compound & space group & system & functional & remark & result & measured \\
\hline
Ti$_{2}$CSi MAX phase & - & - & mBEEF & - & average DOS within approximately ±0.4 eV of the Fermi level 0.379 states/eV per atom & - \\
La4PdPt7Ag2Ga6 & I-42m & - & mBEEF & - & average DOS within approximately ±0.4 eV of the Fermi level 0.509 states/eV per atom & - \\
Au$_{13}$Cu$_{2}$ & P$\bar{1}$, No. 2 & - & DFT (PBEsol) & doubtful & average DOS within approximately ±0.4 eV of the Fermi level 0.264 states/eV per atom & - \\
Nb$_{2}$WSe$_{6}$ & C2/m, No. 12 & - & DFT (LDA) & - & average DOS within approximately ±0.4 eV of the Fermi level 0.352 states/eV per atom & - \\
Rb2OsF6 & P-3m1 & neutral F vacancy, 27-atom cell & DFT (r2SCAN) & doubtful: the cells may differ in a second way, such as a distortion that only some of them made, so their differences needn't come from the stated change & average DOS within approximately ±0.4 eV of the Fermi level 0.164 states/eV per atom & - \\
Ti2C & I41/amd & Ge substituting for C, 1 in 8 & DFT (r2SCAN) & - & average DOS within approximately ±0.4 eV of the Fermi level 0.574 states/eV per atom & - \\
ZrTi$_{3}$Ge$_{3}$Si$_{5}$ & P2, No. 3 & substitutional As on the Ge site (next to 2 Ge, 3 Si, 3 Ti and 2 Zr), site fraction 1/9 & DFT (LDA) & - & average DOS within approximately ±0.4 eV of the Fermi level 0.361 states/eV per atom & - \\
NiAs-type cobalt monoantimonide & - & - & DFT (LDA) & - & average DOS within approximately ±0.4 eV of the Fermi level 0.739 states/eV per atom & - \\
CuTaNbSb3 & I212121 & - & hybrid DFT (HSE06) & - & average DOS within approximately ±0.4 eV of the Fermi level 0.405 states/eV per atom & - \\
Sr$_{8}$Pd$_{5}$Au & I$\bar{4}$, No. 82 & neutral Sr vacancy defect (next to 3 Pd), 28 atoms per supercell & hybrid DFT (HSE06) & - & average DOS within approximately ±0.4 eV of the Fermi level 0.355 states/eV per atom & - \\
WMo$_{4}$N$_{5}$ & P$\bar{6}$m2, No. 187 & substitutional C on the N site (site 3 of 3), site fraction 1/20 & optPBE-vdW & - & average DOS within approximately ±0.4 eV of the Fermi level 0.559 states/eV per atom & - \\
BaSrGe$_{2}$ & Pmc2$_{1}$, No. 26 & neutral Ba vacancy defect, 32 atoms per supercell & r2SCAN+SOC & - & average DOS within approximately ±0.4 eV of the Fermi level 0.319 states/eV per atom & - \\
ScCu$_{5}$ & P6/mmm, No. 191 & substitutional Pd on the Cu site (6-fold site), Pd doping level: 10% & LDA (VWN) & - & average DOS within approximately ±0.4 eV of the Fermi level 0.539 states/eV per atom & - \\
Hf5Ga2N3 & R-3m & - & r2SCAN+rVV10 & - & average DOS within approximately ±0.4 eV of the Fermi level 0.310 states/eV per atom & - \\
YAgIn$_{5}$ & P4/mmm, No. 123 & substitutional Cd on the Ag site, site fraction 1/4 & vdW-DF & - & average DOS within approximately ±0.4 eV of the Fermi level 0.403 states/eV per atom & - \\
Y$_{8}$P$_{3}$S$_{4}$ & C2/m, No. 12 & neutral Y vacancy defect (next to 2 P and 3 S), 30 atoms per supercell & vdW-DF-cx & - & average DOS within approximately ±0.4 eV of the Fermi level 0.367 states/eV per atom & - \\
Hf2Si & I4/mcm & Pd substituting for Si, 12.5% Pd & DFT (r2SCAN) & - & average DOS within approximately ±0.4 eV of the Fermi level 0.581 states/eV per atom & - \\
FeAl$_{2}$ & Fd$\bar{3}$m, No. 227 & neutral Al antisite on the Fe site, 24 atoms per supercell & DFT (PBEsol) & - & average DOS within approximately ±0.4 eV of the Fermi level 0.652 states/eV per atom & - \\
Y$_{3}$AuZn$_{2}$ & P$\bar{3}$m1, No. 164 & substitutional Cd on the Au site, site fraction 1/6 & WC & - & average DOS within approximately ±0.4 eV of the Fermi level 0.862 states/eV per atom & - \\
LuCuSi & P6$_{3}$/mmc, No. 194 & substitutional Y on the Lu site, site fraction 1/8 & DFT (r2SCAN) & - & average DOS within approximately ±0.4 eV of the Fermi level 0.342 states/eV per atom & - \\
ScAg$_{2}$Zn & P4mm, No. 99 & neutral Ag antisite on the Sc site, 32 atoms per supercell & hybrid DFT (HSE06) & - & average DOS within approximately ±0.4 eV of the Fermi level 0.414 states/eV per atom & - \\
D019 Fe$_{3}$Ga & - & - & DFT (PBEsol) & - & average DOS within approximately ±0.4 eV of the Fermi level 0.828 states/eV per atom; near-E$_{F}$ spin polarization -1.30 %; maximum atom-resolved spin moment 2.166 Bohr magnetons & Fe3Ga (Fm-3m): ordered moment 2.18 μB (for Fe, 298 K, site D) \\
TiNb$_{2}$Sn & P4$_{2}$/mmc, No. 131 & - & hybrid DFT (HSE06) & - & average DOS within approximately ±0.4 eV of the Fermi level 0.869 states/eV per atom & - \\
Ti$_{3}$TaAl$_{2}$C$_{2}$ & P3m1, No. 156 & substitutional Nb on the Ti site (site 2 of 3), site fraction 1/12 & hybrid DFT (HSE06) & - & average DOS within approximately ±0.4 eV of the Fermi level 0.246 states/eV per atom & - \\